Simulation summary

At the MACE-MPA-0 (machine-learned potential) level, EuZnSe$_{2}$ (#166) shows a volume of 24.0 A^3/atom.

At the PW91 level, MgSn$_{2}$CdS$_{4}$ (#65) (at 2 GPa) shows a density of states N(E) averaged over approximately E$_{F}$ ± 0.2 eV of 0.148 states/eV per atom.

According to DFT-PBE, PbGeTi$_{2}$O$_{6}$ (#107) (-2% biaxial strain parallel to (001)) has a volume of 13.9 A^3/atom.

According to DFT (LDA), CuGaSeTe (I212121) (+2% biaxial strain in the (001) plane) has a lattice parameter along the a axis of 5.831 Å, a unit-cell edge length b of 5.841 Å, a c-axis lattice parameter of 11.12 Å, a density ρ of 5.962 g/cm3, a mean nearest-neighbour distance of 2.441 Å and a shortest bond length from Se to its first coordination sphere of 2.395 Å.

At the DFT-PBEsol level, Ti$_{4}$MoN$_{5}$ (#12) (-1% biaxial strain parallel to (001)) shows a volume of 9.3 A^3/atom.

At the DFT (r2SCAN) level, HfSiO4 (I41md) (at 5 GPa) shows a lattice parameter along the a axis of 6.328 Å, a c-axis lattice parameter of 5.941 Å, a density ρ of 7.553 g/cm3, a mean nearest-neighbour distance of 1.795 Å, a shortest bond length from Si to its first coordination sphere of 1.719 Å and a d$_{max}$ from Si to its first coordination shell of 1.951 Å. As measured, HfSiO4 (phase not stated) at ambient pressure has a density of 6.97 g/cm³.

At the SCAN level, Pt$_{2}$AuAg (#10) (+1.5% biaxial strain parallel to (001)) shows a calculated E$_{g}$ of 0.00 eV.

At the DFT-PBEsol level, SnGeO$_{4}$ (#65) shows a lowest zone-centre optic mode frequency (negative when imaginary) of 111.7 1/cm.

At the mBJ level, NaCrSe$_{2}$ (#12) (at 1 GPa) (remark: not the ground state) shows a hole conductivity effective mass (directional harmonic mean) of 0.535 m_e and a largest local magnetic moment (spin contribution) of 2.754 μB. When NaCrSe2 (R-3m) at ambient pressure is measured, the ordered moment is 2.36 μB (for Cr, powder neutron diffraction).

According to mBJ, SiSn (#44) (+2.4% biaxial strain parallel to (001)) has a calculated direct band gap of 0.155 eV.

According to DFT-PBE, SiWO$_{5}$ (#107) (at 8 GPa) has a calculated direct band gap of 1.842 eV.

At the SevenNet-0 (machine-learned potential) level, Mg$_{2}$ZrSiO$_{6}$ (#146) shows a compression modulus of 143 GPa.